First-principles data

When In2Ga2P2AsSb (C2) (1 + 1 superlattice) is calculated with HSE, the average distance between In and its 4 nearest neighbours is 2.617 angstrom and the average distance between Ga and its 4 nearest neighbours is 2.485 angstrom.